WC run on Nb (niobium metal) (space group Fd-3m), (111) surface, d_slab = 6.6 Å finished: mean density of states in a window of roughly ±0.2 eV centred on EF = 1.013 states/eV per atom
r2SCAN meta-GGA run on Pt5Al3 (space group Pbam), Ni incorporated on the Al sublattice (next to 2 Al and 10 Pt), substitution level 1/12 finished: a = 5.415 Å, lattice constant b = 10.72 Å, c = 3.977 Å, average distance from the dopant site to its 12 nearest neighbors = 2.741 Å, change in average atomic volume = -0.649 %
rMS-RPBEl run on Ba2MgSi2O7 (space group C2/c) finished: calculated widest DOS gap near the Fermi level EF = 5.211 eV, calculated energy separation between the highest filled and lowest empty states = 5.211 eV [experiment: Ba2MgSi2O7 (phase not stated): band gap 7.44 eV (approximate, host of Eu-doped phosphor, photoluminescence excitation)]
r2SCAN+rVV10 run on Y3Zr2N4 (space group P-3m1) finished: mean density of states in a window of roughly ±0.4 eV centred on EF = 0.379 states/eV per atom
r2SCAN meta-GGA run on RhZnSn(110) (space group F-43m), d_slab = 6.4 Å (remark: doubtful) finished: mean density of states in a window of roughly ±0.2 eV centred on EF = 0.692 states/eV per atom
DFT (PBEsol) run on Hf4FeP (space group P4/mcc), C incorporated on the P sublattice, substitution level 1/4 finished: mean density of states in a window of roughly ±0.4 eV centred on EF = 0.940 states/eV per atom
r2SCAN meta-GGA run on kesterite-type Cu2ZnGeTe4, Ga incorporated on the Ge sublattice, substitution level 1/5 finished: ΔE_sub = -0.98 eV
vdW-DF run on NbW2S3Te2Se (space group Cm) (remark: doubtful: it includes the strain energy of another functional's geometry) finished: formation energy referenced to the Cm phases of NbW2S3Te3 and NbW2S3Se3 = 7.095 meV per atom
r2SCAN meta-GGA run on ZrNbW2N4 (space group P-6m2), neutral W on the Nb site, 32-atom host supercell finished: avg. 1NN radial relaxation around the defect (+ outward, − inward) = -0.045 Å, largest atomic shift in the host crystal = 0.045 Å
DFT (PBEsol) run on HfMoN2 (space group P-6m2) finished: formation energy from the elements = -1.11 eV per atom
r2SCAN+rVV10 run on Mn2Ga2S5 (space group P-3m1), neutral H interstitial, 36-atom supercell, referenced to the pure elements (remark: not the ground state) finished: formation energy E_f = 1.14 eV
DFT (PBEsol) run on Ba2Zn2SiSn (space group P-6m2), Sr substituting for Ba, 1 in 8 finished: mean density of states in a window of roughly ±0.4 eV centred on EF = 0.396 states/eV per atom